Computed values

optPBE-vdW run on LaFe2Ge in P6_3/mmc finished: density of states within about 0.2 eV of the Fermi level = 0.694 states/eV per atom, spin polarisation near the Fermi level = 7.85 %, largest spin moment on one atom = 1.463 μB
MACE-MPA-0 (machine-learned potential) run on Ir5NiSe8 in F-43m finished: longitudinal speed of sound in a polycrystal = 4.171 km/s, transverse speed of sound in a polycrystal = 2.034 km/s, elastic Debye temperature = 250.6 K